When LaAsSe [Pnma, no. 62] (temperature: 600, bands: hse06, carriers: holes, doping: 19) is calculated with strained cells' levels (r2SCAN, without spin-orbit coupling), the valence-band deformation potential is 3.1 eV.
When Ag3Sn2Ge3As6 [I-43m, no. 217] is calculated with r2SCAN meta-GGA, the modulus of rigidity (G) is 31 GPa and the Young's modulus (Y) is 78 GPa.
We ran Meep, on r2SCAN on Re3ON [P-3m1] and found that its WGP extinction ratio at 365 nm is 48.8 dB and its wire grid polarizer transmission (365 nm) is 59 %.
When MgAg3 [R-3m, no. 166] (spin-orbit: if heavy) is calculated with phonons alone in r2SCAN, at 300 K, the r2SCAN electron-phonon resistivity at 300 K, SOC-corrected where applicable is 3.81 uOhm cm and the r2SCAN electron mean free path at 300 K, including any spin-orbit correction is 27.8 nm.
When the (10-10) Y4NiRh2Pd surface [R-3m, no. 166] (nonmagnetic calculation) is calculated with DFT (PBEsol), the electron work function is 3.16 eV.
When the (010) Zn4In2As3I5 surface [Pmm2, no. 25] (alternative slab cut) is calculated with r2SCAN meta-GGA (remark: may be polar), the surface energy γ is 0.50 J m⁻².
We ran HSE06 hybrid DFT on Si2ON2 [Aea2, no. 41] (temperature: 300) and found that its BTE-calculated κ_latt in the direction of easiest heat flow at 300 K (DFT-HSE06) is 81.95 W/(m K), its mean lattice contribution to the thermal conductivity at 300 K with all elements monoisotopic (Boltzmann equation, HSE06) is 73.49 W/(m K), its four-phonon scattering rate normalized to the total rate for heat-carrying phonons at 300 K (BTE at the HSE06 level) is 7.1 %, its phonon mean free path at 50% cumulative lattice thermal conductivity at 300 K (BTE, HSE06) is 360.1 nm, its lattice thermal conductivity along the a axis at 300 K from the Boltzmann transport equation with HSE06 is 74.96 W/(m K) and its b-axis lattice thermal conductivity at 300 K (HSE06, phonon BTE) is 61.20 W/(m K).
We ran r2SCAN meta-GGA on In6Ga [P4/mmm, no. 123] and found that its plasma frequency anisotropy ωp,mid/ωp,max along the principal axes is 1, its integrated solar absorptance A_sol of an optically flat surface is 12 %, its visible light transmission (VLT) at 10 nm film thickness is 14 %, its Q_LSP (−ε′/ε″) at 633 nm is 2.18, its optical reflectivity at a wavelength of 633 nm is 88 % and its ΔR between polarizations at 633 nm is 3 points.